First-principles data

SrMg9In3 (space group C2/m) by RPBE => RPBE-calculated hydrogen adsorption energy ΔE_H* -0.16 eV